{"compound": "Ca2Pt2O7", "space_group": "#227", "method": "r2SCAN", "magnetic moment [μB per atom]": 0.2}
{"compound": "VRhB3", "space_group": "#63", "method": "r2SCAN", "Re(ε) at 633 nm": 4.2, "imaginary relative permittivity (2nk) at 633 nm": 24}